First-principles data

compound	space group	theory	result
monoclinic Ta$_2$W$_2$Ti intermetallic	C2/m	GGA-PBEsol	incompressibility 226 GPa
monoclinic ZnC$_2$N$_2$S$_2$	C2/m	rVV10	cell volume per atom 17.3 Å3/atom
monoclinic Zr$_2$TaCN	C2	r²SCAN	density of states within about 0.2 eV of the Fermi energy 0.320 states/eV per atom
rhombohedral lead bismuth hafnium oxide PbBi$_2$HfO$_6$	R3	HSEsol	cell volume per atom 15.3 Å3/atom